Within HISS, a Si dangling bond (backed by two Si and one Ge, a centre of the Pb family) with added OH near the interface of SiO2 on Si0.75Ge0.25(001) pseudomorphic to Si (0.9 Å into the Si0.75Ge0.25 from interface 1) (remark: one site in one model; shallow levels aren't counted; a lower structure may be missing; includes a wider rearrangement of the stack) is found to have a stable charge across the gap of Si0.75Ge0.25 of 0.00 e.